| Formula | Space group | Case | Theory | Remark | Result |
|---|---|---|---|---|---|
| strontium magnesium silicide (SrMgSi) | Pnma | (0 0 1)-oriented surface | r²SCAN | - | specific surface energy 0.80 J m⁻² |
| BeCu₂GeSe₄ | I4̄ | - | r²SCAN | - | r2SCAN electronic dielectric constant 9.83 |
| strontium zinc tin selenide (SrZnSnSe₄) | Fdd2 | (1 1 0)-oriented surface | r2SCAN+rVV10 | - | specific surface energy 0.51 J m⁻² |
| sodium aluminum selenide (NaAlSe₂) | I4/mcm | (1 1 0)-oriented surface | r²SCAN | - | IP 4.41 eV |
| Sc6Sb5Se | C2/m | - | the Boltzmann equation for a metal (r2SCAN, scaled by Ziman's formula, with PBEsol's spin-orbit correction) | - | phonon-limited resistivity at 77 K from the Ziman formula (r2SCAN, including any spin-orbit correction) 2.73 μΩ-cm |
| Cd4ZnS5 | R3m | - | HSE06 with spin-orbit coupling where it matters, averaged at 300 K, over all directions | - | HSE06 mean hole effective mass mh* 1.12 m₀ |
| Ag2CdGeTe4 | Pc | temperature: 300 | r²SCAN | - | largest eigenvalue of κ_lat (r2SCAN, phonon BTE, T = 300 K) 0.91 W m⁻¹ K⁻¹; direction-averaged phonon thermal conductivity of the isotopically pure crystal at 300 K from the Boltzmann transport equation with r2SCAN 0.86 W m⁻¹ K⁻¹; τ_4ph⁻¹/τ_tot⁻¹ for heat-carrying modes (r2SCAN-BTE, T = 300 K) 23.1 %; r2SCAN BTE mean free path Λ50 at 50% thermal conductivity accumulation at 300 K 61.9 nm; aa component of the lattice thermal conductivity tensor at 300 K (BTE with r2SCAN force constants) 0.91 W m⁻¹ K⁻¹; κph(300 K) parallel to b from the Peierls–Boltzmann equation at the r²SCAN level 0.82 W m⁻¹ K⁻¹ |
| wolframite-type NbScO₄ | P2/c | - | r2SCAN with independent particles and HSE06's gap, where absorption reaches 1 per μm | by direct transitions alone, 0.10 eV above the indirect gap | photon energy at which the absorption coefficient reaches 1 μm⁻¹ 5.30 eV |
| Ba2Tm2Zn8O13 | Cm | - | HSE | 4f moments left out | magnetic moment per atom 0.00 μB per atom |
| Sc-Ta-Ru compound Sc₃TaRu₄ | I4/mmm | (1 1 6)-oriented surface | r²SCAN | - | specific surface energy 2.46 J m⁻² |
| strontium tin selenide (SrSn₃Se₄) | Pm | - | HSE06, with r2SCAN's spin-orbit correction | - | calculated photodiode band gap 0.83 eV |
| nickel boride (Ni₃B) | Pnma | - | r²SCAN | - | RMS Fermi velocity vF,rms 2.62 10⁵ m/s; a-axis plasma frequency 2.83 eV; plasma frequency ωp along b 3.88 eV; unscreened plasma frequency along c 3.86 eV |